Simulation summary

crystal & space group & system & theory & remark & result \\
\hline
cubic AlRh & Pm-3m & 0.2 at.% Al-rich & RPBE + transition-state theory with r²SCAN vibrations & the same calculation in r2SCAN missed its lab check on diffusion in compounds; a lower path may exist & Arrhenius activation energy of the Al net-transport diffusion coefficient (not the tracer one) at 300 °C 3.46 eV; lg D of Al at 100 °C, mass-transport diffusivity rather than tracer diffusivity, D in cm² s⁻¹ -48.1; lg D of Al at 300 °C, mass-transport diffusivity rather than tracer diffusivity, D in cm² s⁻¹ -31.8; lg D of Al at 400 °C, mass-transport diffusivity rather than tracer diffusivity, D in cm² s⁻¹ -27.3 \\
monoclinic Mo3Al8 & C2/m & Al-rich by 0.2 at.%, β = 101° & PBEsol + transition-state theory with r²SCAN vibrations & the same calculation in r2SCAN missed its lab check on diffusion in compounds; a lower path may exist & -d ln D/d(1/k_BT) at 300 °C, D being the net-transport (not tracer) diffusivity of Al along a 3.65 eV; log10 D_Al (cm²/s) at 100 °C, ∥ a, net transport, not tracer -48.9; log10 D_Al (cm²/s) at 300 °C, ∥ a, net transport, not tracer -31.7; log10 D_Al (cm²/s) at 400 °C, ∥ a, net transport, not tracer -26.9 \\